| Formula | Space group | System | Functional | Result |
|---|---|---|---|---|
| monoclinic NbWSi4 | C2/m, monoclinic | -1.5% [010] uniaxial strain | DFT (PBE) | longest W bond length in the first coordination shell 2.685 angstrom; strain averaged over the two transverse directions 0.433 % |
| C40 tantalum disilicide | - | - | DFT (PBEsol) | lowest optical phonon frequency at Γ (imaginary shown as negative) 108.9 cm⁻¹ |